First-principles data

formula	symmetry	system	theory	remark	result
La2SiO5	P21/c	electrons	r2SCAN+SOC	-	Seebeck coefficient at 900 K (doping 1e+18 per cm³) -794 μV/K; Seebeck coefficient at 900 K (doping 1e+19 per cm³) -595 μV/K; Seebeck coefficient at 900 K (doping 1e+20 per cm³) -398 μV/K; Seebeck coefficient at 900 K (doping 1e+21 per cm³) -203 μV/K
BaSrMgBi2	Cmc21	-	r2SCAN+rVV10	-	mean phonon frequency (Ba) 72 cm-1; mean phonon frequency (Sr) 108 cm-1; mean phonon frequency (Mg) 198 cm-1; mean phonon frequency (Bi) 70 cm-1
RbMn2Cl5	Cmcm	T/K = 300	r2SCAN+U+rVV10	-	lattice thermal conductivity within one 100 nm grain (a) 0.92 W/(m K); lattice thermal conductivity within one 100 nm grain (b) 0.78 W/(m K); lattice thermal conductivity within one 100 nm grain (c) 0.87 W/(m K)
ZnSiP	C2/m	T/K = 600	r²SCAN	-	cubic forces at classical thermal displacements percent of harmonic 24; four phonon percent of heat carrying phonons scattering 30; tunnelling percent of conductivity 3
Fe3TeO8	P2	T/K = 300	r2SCAN+U	-	median free path (heat carriers) 51 nm; median speed (heat carriers) 3.7 km/s; median lifetime (heat carriers) 11 ps
Cs2Hg3S4	Ibam	-	HSE	-	electronic permittivity 4.82; refractive index 2.19; birefringence 0.236; reflectance below the gap 0.140; electronic polarisability 34.9 Å³ per formula unit
Ba2CoF6	Cmce	-	r2SCAN+U	-	rms displacement at 298 K (Ba, a) 0.094 Å; rms displacement at 298 K (Ba, b) 0.098 Å; rms displacement at 298 K (Ba, c) 0.089 Å; rms displacement at 298 K (Co, a) 0.094 Å; rms displacement at 298 K (Co, b) 0.085 Å; rms displacement at 298 K (Co, c) 0.090 Å
CaFeOS	P6_3mc	-	r2SCAN and HSE06	-	strongest infrared line 342 cm-1; strongest infrared line's intensity 746 km/mol; total infrared intensity 2366 km/mol; highest polar longitudinal frequency 684 cm-1
BaTm2O4	Pnma	-	r²SCAN	4f levels left out	energy above hull 0.0 meV/atom; density 8.58 g/cm³
La6ZnGe2S14	P3	-	r²SCAN	-	largest Pockels coefficient 1.01 pm/V; largest n3r 16.8 pm/V; largest n3r over the permittivity along the field 0.67 pm/V
Cu2ZnO3	Pmmn	-	HSE	-	electronic permittivity 5.04; refractive index 2.24; birefringence 0.375; reflectance below the gap 0.147; electronic polarisability 8.41 Å³ per formula unit
InS	I4/mmm	-	r2SCAN+SOC	The undoped crystal's own electrons and holes change the coefficient by 10 μV/K or more up to 10¹⁹ per cm³ at 600 K and up to 10²⁰ at 900 K, and the second set's often at heavier doping and lower temperature too. Those values, of which some even have their sign reversed, hang on the gap, and on giving electrons and holes the same relaxation time. r2SCAN usually makes a gap too narrow. HSE06 gives these bands a gap of 0.63 eV	undoped Seebeck coefficient with scattering by density of states (300 K) 90 μV/K; undoped Seebeck coefficient with scattering by density of states (600 K) 1 μV/K; undoped Seebeck coefficient with scattering by density of states (900 K) -41 μV/K
Ag4TeO5	I4/m	electron carriers	r2SCAN+SOC	The undoped crystal's own electrons and holes change the coefficient by 10 μV/K or more up to 10¹⁹ per cm³ at 300 K, up to 10¹⁹ at 600 K and up to 10²⁰ at 900 K, and the second set's often at heavier doping and lower temperature too. Those values hang on the gap, and on giving electrons and holes the same relaxation time. r2SCAN usually makes a gap too narrow. HSE06 gives these bands a gap of 0.86 eV	Seebeck coefficient at 600 K (doping 1e+18 per cm³) -122 μV/K; Seebeck coefficient at 600 K (doping 1e+19 per cm³) -128 μV/K; Seebeck coefficient at 600 K (doping 1e+20 per cm³) -119 μV/K
Cu2ZnSiTe2Se2	C2	-	HSE06+SOC	-	undoped Seebeck coefficient (best conducting, 600 K) -571 μV/K; undoped Seebeck coefficient (best conducting, 900 K) -364 μV/K; undoped Seebeck coefficient (second, 600 K) -501 μV/K; undoped Seebeck coefficient (second, 900 K) -372 μV/K; undoped Seebeck coefficient (third, 600 K) -598 μV/K; undoped Seebeck coefficient (third, 900 K) -312 μV/K
CuAsTe	Pnma	-	r²SCAN	-	mean phonon frequency (Cu) 140 cm-1; mean phonon frequency (As) 154 cm-1; mean phonon frequency (Te) 118 cm-1
CuGaSiSe4	I-4	T/K = 600	r²SCAN	-	frequency below which heat is carried in 100 nm grains (50%) 44 cm-1; frequency below which heat is carried in 100 nm grains (90%) 70 cm-1